Calculated properties

1. Mo-Al compound Mo3Al (Pm-3n), C at a vacancy trap on the Mo sublattice, C with 4 Mo and 2 Al neighbors, incl. vacancy formation, μ_C from diamond, μ_Mo from pure Mo: r²SCAN+rVV10 on rescaled r²SCAN geometries (remark: not checked against measurements) solution energy without ZPE correction 4.21 eV
2. palladium silicide Pd2Si (P-62m), Ge substitutional on Si, lowest of the nonequivalent sites, elemental-reference or zero-vacancy-energy bounds for the rich limits, equilibrium with other compounds disregarded: r2SCAN (remark: not checked against measurements) defect formation energy of dissolved Ge, Pd-rich chemical potentials, bulk Ge reference -1.69 eV, defect formation energy of dissolved Ge, Si-rich chemical potentials, bulk Ge reference 0.38 eV
3. Nb-Al compound NbAl3 (I4/mmm), Ti substitutional on Nb, Δμi ≤ 0 and vacancy E_f ≥ 0 as the only bounds on the rich limits, no limits from other compounds: RPBE on r²SCAN geometries (remark: not checked against measurements) defect formation energy of dissolved Ti, Nb-rich chemical potentials, bulk Ti reference 0.17 eV, defect formation energy of dissolved Ti, Al-rich chemical potentials, bulk Ti reference -1.50 eV
4. amorphous MgSiO3, one Ne atom, at one cell's lowest site, centred 2.51 Å from the nearest atom of the undisturbed glass, closest contact Ne to Mg 2.49 Å: r²SCAN on r²SCAN+rVV10 geometries (remark: not checked against measurements; a learned potential made the glass; bonds of the glass change) dissolution energy (referenced to the free gas, negative if favorable) -0.01 eV